Computed values

With r2SCAN+rVV10, we obtain for acetylacetone (enol) adsorbed on hydroxylated hexagonal La2O3(0001), with 10.0 OH per nm² (adsorbed without dissociation, 0.83/nm²) (remark: not checked against measurements; one of several forms of this termination; the surface is metastable, as it has a lower form; at best metastable, as a reacted form is lower in r2SCAN+rVV10; a bond of the surface opens) an adsorbate binding energy E_b (more negative = stronger binding) of -1.17 eV.
With r2SCAN+rVV10, we obtain for ferroelectric Pca21-phase ZrO2 with uncompensated V_O (3.12% of O sites) (mechanically free, Zr32O62 cell, homogeneous polarization reversal along the pathway through the tetragonal polymorph) a volume per cation at the transition state of 33.89 Å^3 and a calculated energy gap (at the transition state) of 1.33 eV.
Calculations on a metal with a share of the trapped electrons at interstitial H (charge -1; with two electrons trapped on metals) in reduced-density amorphous InGaZnO4 (ρ = 5.24 g cm⁻³) with HSE06 ΔSCF on r2SCAN geometries (remark: not checked against measurements; a learned potential made the glass; without the cell's charged background, about 0.2 eV higher per unit of positive charge; most sites include a lasting rearrangement of the glass; most sites are probably less stable than at charge +1) yield a Ga 2p XPS binding-energy shift from the element's average in the defect-free film (mean over 10 Ga-occupied sites) of -0.39 eV, a ΔE_B(Ga 2p) relative to the Ga average in the defect-free film (minimum of 10 Ga sites) of -0.77 eV and a highest Ga 2p core-level shift among 10 Ga sites, relative to the mean Ga 2p binding energy of the defect-free film of -0.16 eV.
Calculations on the intermediate in the aqueous oxidation of the Si-C bond of Si(OSiH3)3-CH3 (a cluster model of a low-k organosilicate) by H2O2 (3 further explicit waters, etchant at 1 mol/L, multistep oxidation; at this point: adduct) with B3LYP-D4/C-PCM yield a silicon–carbon separation along the bond to the leaving group of 1.875 Å.
Calculations on a freestanding HfO2 membrane with (100) faces and 6 cation layers, derived from the antipolar orthorhombic Pbca polymorph (planes indexed using lattice constants 10.0, 5.2, 5.0 Å, after adsorption of 1 NH3 on each face of the 26 Å² cell) with HSE06 on r2SCAN+rVV10 geometries (remark: not checked against measurements) yield a surface formation energy (mean of both faces, relative to the crystal and free NH3 at 0 K) of 1.08 J/m², a relative energy (references: bulk monoclinic P21/c and free NH3, 0 K) of 352.2 meV per cation, an E_rel of the parent crystal (reference: bulk monoclinic P21/c) of 57.8 meV per cation and a total-energy change on adsorption per NH3 added to the pristine slab (negative if stabilizing) of -1.436 eV.
With HSE06, we obtain for polar orthorhombic (Pca21) ZrO2 with Y on 6.25% of the cation sites, compensating vacancies on 1.56% of the O sites and uncompensated vacancies on 3.12% of the O sites (stress-free, one quasi-random Zr30Y2O61 cell, single domain, axis 1 the long one and 3 along the polarization as counted from fluorite) (remark: not checked against measurements) an elastic stiffness C11 of 329 GPa, an elastic stiffness C22 of 373 GPa, an elastic stiffness C33 of 369 GPa, an elastic stiffness C23 of 124 GPa, an elastic stiffness C13 of 102 GPa and an elastic stiffness C12 of 128 GPa.
Calculations on t-ZrO2 (P42/nmc) with 3.12% N on the anion sites and 1.56% compensating O vacancies (per O site) (clamping: polar-phase (001) plane at -2% biaxial strain, orientation: lowest in energy for this phase, cell: Zr32O61N2) with PBEsol (remark: the same calculation in r2SCAN+rVV10 missed its lab check) yield a mean static dielectric constant at fixed strain of 44.4, a mechanically clamped static dielectric constant in the film's thickness direction, with the fourfold axis in that direction of 20.9, an ε_min^S (static, smallest principal value) of 20.9, a middle principal static relative permittivity at fixed strain of 49.9 and an ε_max^S (static, largest principal value) of 62.4.
With rev-vdW-DF2//r2SCAN+rVV10, we obtain for the etch step (*Si)GeH2F + HCl(g) → *SiH + GeH2ClF(g) (HCl breaking the last Ge-Si back bond) on Si(111), with one H on each top Si atom (1.15 nm² cell) (remark: not checked against measurements) an energy change on adsorption of the intact reactant (negative if bound) of -0.31 eV, a relative energy of the separated products (separated reactants = 0) of -0.22 eV, an energy of the adsorbed products relative to the separated reactants of -0.40 eV and an energy required to desorb the volatile reaction product of 0.19 eV.
Calculations on a Ga atom (neighbours O at 1.82, 1.86, 1.99 and 2.03 Å; nearest metal Ga at 2.81 Å; 1.82 Å from the defect) at an O vacancy (charge +1; the missing O was bonded to 3 Ga; nearest metals Ga at 1.6 Å, Ga at 1.8 Å, Ga at 2.1 Å, Ga at 3.2 Å and Ga at 3.9 Å) in amorphous In-Ga oxide (In:Ga = 1:5) with HSE06 on r2SCAN geometries (remark: not checked against measurements; a learned potential made the glass; this method's Ga and In couplings were 30 to 70% too small in two measured radicals; the isotropic part lacks core polarization; this form is never the stable one in HSE06) yield an isotropic component of the ⁶⁹Ga hyperfine coupling tensor of 637 MHz, a smallest-magnitude principal value of the ⁶⁹Ga hyperfine tensor of 597 MHz, a principal ⁶⁹Ga hyperfine coupling constant of intermediate magnitude of 599 MHz and a ⁶⁹Ga hyperfine principal value (largest in magnitude) of 713 MHz.
Calculations on the formation of Zn(C2H5)* and hfac* from Zn(C2H5)(hfac)* on the Cu(111) substrate (hfac: hexafluoroacetylacetonate) with RPBE//rev-vdW-DF2 (remark: the reactant is unbound in this method, so this means little) yield an activation energy (E_a) relative to the adsorbed reactant state of 0.22 eV.
With r2SCAN+rVV10, we obtain for bis(ethylcyclopentadienyl)ruthenium adsorbed on a full inhibitor layer of pyridine (bound by pyridine → C5H4N* + ½ H2; 4.6 per nm²), less one molecule per cell, on bare Mo(110) (1.54 nm² cell) a minimum Ru(molecule)–H(inhibitor) distance of 3.08 Å, a vertical position of the precursor's Ru atom relative to the topmost non-hydrogen atom of the unperturbed layer, positive above of 3.2 Å and a net molecular charge in the adsorbed state (Bader partitioning) of 0.00 e.
With BEEF-vdW on rescaled rev-vdW-DF2 geometries, we obtain for In_Si in RhSi(011) (MnP type, Si termination, depth 4.2 Å) (lattice parameters b < a < c) (remark: the same calculation in rev-vdW-DF2 missed its lab check on pure metals) a ΔE for host + InH3(g) → host with In in place of one Si + 3/2 H2(g) + Si(s) of 0.09 eV.
Calculations on tetragonal P42/nmc ZrO2 with Al and W substituting 6.25% and 3.12% of the cations, respectively (fully relaxed Zr29Al2WO64 supercell, one special quasi-random structure) with PBEsol (remark: the same calculation in r2SCAN+rVV10 missed its lab check; the tetragonal cell is distorted, and is tetragonal only on average) yield a mean static dielectric constant at fixed strain of 42.5, an ε_min^S (static, smallest principal value) of 19.9, a middle principal static relative permittivity at fixed strain of 44.3 and an ε_max^S (static, largest principal value) of 63.1.
With r2SCAN+rVV10, we obtain for HNMe2-adsorbed clean Ni(111) slab (adsorbed without dissociation, 1.20/nm²) (remark: this method missed its lab check) an adsorbate binding energy E_b (more negative = stronger binding) of -1.33 eV.
With RPBE//r2SCAN+rVV10, we obtain for AlN(10-10), with one NH2 on each top Al and one H on each top N, after adsorbing 6.5 HCl per nm² (0.93 nm² cell) a shift of the vacuum level from the unmodified surface, relative to the potential deep in the slab of 0.60 eV.
Calculations on an O atom (bonded to 1 In, 1 Ga and 1 Zn; 3.88 Å from the defect) at interstitial H (charge +1; as a hydroxyl; nearest metals Ga at 2.5 Å, Zn at 2.5 Å, Zn at 2.5 Å, Zn at 2.6 Å and Zn at 2.9 Å) in amorphous In-Ga-Zn oxide (In:Ga:Zn = 1:1:4) with r2SCAN (remark: not checked against measurements; a learned potential made the glass; without the cell's charged background, about 0.2 eV higher per unit of positive charge; with the core hole its sign may differ) yield an initial-state contribution to the O 1s binding energy shift from the average over O atoms in the defect-free film of -0.23 eV and an initial-state oxygen 1s core-electron binding energy minus that of the same atom without the defect of 0.13 eV.
With optB88-vdW//r2SCAN+rVV10, we obtain for (cyclopentadienyl)tris(dimethylamido)hafnium adsorbed on a full inhibitor layer of butanal (bound by butanal → C4H7O* + ½ H2; 3.8 per nm²), less one molecule per cell, on clean (0001) facet of Ru (simulation cell cross-section 1.57 nm²) (remark: not checked against measurements; the inhibitors move aside, over an unknown barrier) a ΔE_ads for the molecularly adsorbed state (negative = stable) of -1.14 eV.
Calculations on the etch step *OH + *OH → *O + H2O(g) (H2O forming from OH and a neighbouring OH; once the site has reacted with 2 HCl) on clean NiO(100) (1.38 nm^2 surface supercell) with RPBE//r2SCAN+rVV10 (remark: not checked against measurements; no Hubbard U; the initial surface may have a lower form) yield an overall reaction energy to the desorbed products of 0.31 eV and an energy of reaction to the adsorbed products, desorption energy not included of 0.68 eV.
With ωB97M-V without VV10//ωB97X-D3(BJ), we obtain for gaseous HfF3(NMe2) (name: (dimethylamido)trifluorohafnium) (remark: not checked against measurements) an electronic contribution to the mean static polarizability of 10.5 Å^3.
Calculations on Si–N bond scission by aqueous HF/CH3COOH in the SiN_x model cluster Si(OH)3-NH2 (associative route in 1 M pre-associated etchant with 3 extra explicit solvent waters) with PBE0-D3(BJ)/SMD//B3LYP-D4 (remark: this method missed its lab check; ωB97M-V's Si-N barriers are far below those from measured etch rates) yield a largest free energy barrier at 25 °C measured from the reactants or any preceding minimum of 17.6 kJ/mol and a log10 of the per-bond transition state theory rate in s⁻¹ at 25 °C with 1 M preformed etchant complex of 9.7.
With rev-vdW-DF2, we obtain for Mo/N-terminated β-Mo2N(001) with adsorbed MoN(CO)2 (remark: some starts fell apart, so it may be short-lived) a net QTAIM charge on the adsorbate of -1.52 e, a ΔΦ_ads at an area of 1.08 nm² per adsorbate of 0.51 eV and a highest harmonic vibrational frequency of the adsorbate of 1552 cm-1.
With LAK on r2SCAN geometries, we obtain for a Zn atom (neighbours O at 1.94, 1.96 and 1.98 Å; H at 1.72 and 1.82 Å; nearest metal Ga at 3.05 Å; 1.72 Å from the defect) at an O vacancy holding two H (charge +1; as two H on metals; the missing O was bonded to 2 Ga and 1 Zn; nearest metals Ga at 1.7 Å, Zn at 1.8 Å, Ga at 2.9 Å, Zn at 3.5 Å and Zn at 3.5 Å) in amorphous ternary oxide containing gallium and zinc in a mole ratio of 1 to 5 (remark: a learned potential made the glass; this form is never the stable one in HSE06) a s-orbital spin population in the atom's PAW sphere of -0.016 electrons, a p component of the local spin magnetization in the PAW sphere of -0.008 electrons and a net spin of d character in the atom's projector augmented-wave sphere of 0.101 electrons.
With RPBE//rev-vdW-DF2, we obtain for the reaction Co(iPr-dad)2(g) + 3/2 Si2Cl6(g) → CoSi(s) + 2 SiCl2(g) + 2 CH3CN(g) + 3/2 C2H4(g) + 9/2 C2H2(g) + 5 HCl(g) + 2 NH3(g) (iPr-dad: 1,4-diisopropyl-1,4-diazabutadiene) (remark: this method missed its lab check, putting depositions too far uphill) a ΔE_el for the reaction of 16.15 eV, a Gibbs reaction energy at 200 °C, all gases at 1 bar each of 3.66 eV, a Gibbs reaction energy at 300 °C, all gases at 1 bar each of 1.37 eV and a Gibbs reaction energy at 400 °C, all gases at 1 bar each of -0.92 eV.
With HSE06, we obtain for a Sb substitutional on Si in orthorhombic silicon carbodiimide nitride (No. 41) (remark: this charge state isn't settled) a d_min(Sb–N), q = -3 of 2.01 Å and an off-centre displacement of the Sb atom at charge -3 of 0.92 Å.